DFT results

r²SCAN gives Sn(SO$_{4}$)$_{2}$ [P2$_{1}$/c] a calculated E$_{g}$^dir of 3.80 eV and a calculated E$_{gap}$ with SO coupling of 3.75 eV.
HSE06 gives La$_{3}$CuGeS$_{7}$ [P6$_{3}$] a calculated E$_{g}$^dir of 2.94 eV and a calculated E$_{gap}$ with SO coupling of 2.69 eV. In experiments on it, the band gap is 2.57 eV (hexagonal, approximate value) and the band gap is 2.57 eV (hexagonal, approximate).
r²SCAN gives NaCdGaF6 [P-31c] a calculated E$_{g}$^dir of 5.26 eV.
HSE06 predicts that LiGdW$_{2}$O$_{8}$ [P2/c] has a calculated E$_{g}$^dir of 5.20 eV and a calculated E$_{gap}$ with SO coupling of 5.11 eV.
HSE06 gives K4BaV2S8 [Ibam] a calculated E$_{g}$^dir of 2.53 eV and a calculated E$_{gap}$ with SO coupling of 2.50 eV.
HSE06 gives Ag$_{2}$SnCl$_{6}$ [R-3] a calculated E$_{g}$^dir of 3.30 eV, a calculated E$_{gap}$ with SO coupling of 3.20 eV and a calculated min. direct gap (incl. SOC) of 3.26 eV.
HSE06 gives AgPbSbS3 [P21/c] a calculated E$_{g}$^dir of 1.43 eV, a calculated E$_{gap}$ with SO coupling of 1.06 eV and a calculated min. direct gap (incl. SOC) of 1.13 eV. Experimentally, it has a band gap of 1.5 eV (freieslebenite).
r2SCAN+rVV10 predicts that K2Er2PaS6 [C2/m] (remark: 4f levels left out) has a calculated E$_{g}$^dir of 0.71 eV and a calculated E$_{gap}$ with SO coupling of 0.58 eV.
HSE06 predicts that Li$_{5}$PuO$_{5}$ [C2/m] has a calculated E$_{g}$^dir of 3.08 eV.
r2SCAN+rVV10 predicts that Tl2InSbCl6 [R3] has a calculated E$_{g}$^dir of 2.63 eV and a calculated E$_{gap}$ with SO coupling of 2.23 eV.
HSE06 gives MgCd$_{3}$Br$_{8}$ [R-3m] a calculated E$_{g}$^dir of 4.19 eV, a calculated E$_{gap}$ with SO coupling of 4.04 eV and a calculated min. direct gap (incl. SOC) of 4.04 eV.
HSE06 gives Fr$_{4}$RhO$_{4}$ [C2/m] a calculated E$_{g}$^dir of 2.47 eV.